ruthenium (P6₃/mmc), substitutional Al-Ti pair (both on Ru sites), cell with 96 lattice sites, actual separation 2.77 Å, nominal site separation 2.65 Å, 4 mutual host neighbours
functional: r2SCAN
excess relaxation volume of the pair over the two separated defects combined: 0.1 Å^3
maximum host-atom displacement: 0.03 angstrom
Al Bader charge: 1.91 e
minimum Al-Ru distance: 2.63 angstrom
off-center displacement of Al: 0.06 angstrom
Ti Bader charge: 1.41 e

iridium (Fm3̄m), interstitial H paired with Mn substituting for Ir, cell with 108 lattice sites, defect–defect distance 1.76 Å, 3 bridging host atoms, H 3-fold coordinated to Ir
functional: r2SCAN
excess relaxation volume of the pair over the two separated defects combined: 0.7 Å^3
maximum host-atom displacement: 0.08 angstrom
Mn Bader charge: 0.99 e
minimum Mn-Ir distance: 2.63 angstrom
off-center displacement of Mn: 0.12 angstrom
H Bader charge: -0.21 e

molybdenum (Im3̄m), interstitial-interstitial C–O complex, 108-site supercell, pair separation 3.79 Å, 1 common host neighbor, C coordinated by 6 Mo and O by 5 Mo
functional: r2SCAN
excess relaxation volume of the pair over the two separated defects combined: -0.2 Å^3
maximum host-atom displacement: 0.42 angstrom
C Bader charge: -1.49 e
minimum C-Mo distance: 1.94 angstrom
O Bader charge: -1.26 e
minimum O-Mo distance: 1.97 angstrom